Simulation summary

| crystal | space group | functional | hole-band spin splitting [meV] | valence-band spin-splitting constant [eV Å] | SOC-induced conduction-band spin splitting [meV] | spin-splitting coefficient α for conduction electrons [eV Å] |
|---|---|---|---|---|---|---|
| InSbSe | Pm | r2SCAN + spin-orbit coupling | 30 | 0.46 | 26 | 0.54 |